Compound & Case & Functional & Remark & Molar activation entropy from infinitely separated reactants along the singlet reaction path at 1 bar and 298 K [J/(mol K)] & Zero-point energy of the singlet transition state relative to the separated reactants [kJ mol⁻¹] \\
\hline
the gas-phase addition MoO2(acac)2 + H2O → MoO(acac)2(OH)2 & acac: acetylacetonate & ωB97X-D3(BJ) & - & -163.9 & 0.7 \\
gas-phase reaction HCl + SiH(OSiH3)3 → H2 + SiCl(OSiH3)3 & second reactant: a molecular model of a hydride; surface modeled: silica & ωB97X-D3(BJ) & - & -153.2 & 5.4 \\
gas-phase reaction Si(CH3)3(OCH3) + cyclo[NHSiH2NHSiH2] → Si(CH3)3(cyclo[NSiH2NHSiH2]) + CH3OH & second reactant: a molecular model of a silazane ring of two Si; surface modeled: silicon nitride & ωB97X-D3(BJ) & a structure keeps a stray imaginary mode & -188.4 & -2.6 \\
gas-phase reaction Hf(CH3O)3Cp + SiH3NHSiH3 → Hf(N(SiH3)2)(CH3O)2Cp + CH3OH & second reactant: a molecular model of an imide bridge; surface modeled: silicon nitride & ωB97X-D3(BJ) & - & -227.0 & -1.3 \\